DFT results

In experiments on Al2O3 (α, R-3c), the formation enthalpy is -399 kcal/mol (298 K). With DFT (PBEsol), we obtain for theta-aluminium oxide (remark: doubtful: it includes the strain energy of another functional's geometry) an energy of formation of -3.1 eV/atom.
Calculations on orthorhombic NbSi4Y [Amm2] with RPBE (remark: doubtful: it includes the strain energy of another functional's geometry) yield an energy of formation of -0.4 eV/atom.
With DFT (PBEsol), we obtain for WAu3 [Fm-3m] an energy of formation of 0.5 eV/atom.
With revPBE, we obtain for BaSr3Sc2Nb2O12 [P4mm] (remark: doubtful: it includes the strain energy of another functional's geometry) an energy of formation of -3.0 eV/atom.